- RbPrW₂O₈ (C2/c): r2SCAN meta-GGA E_f -2.7 eV atom⁻¹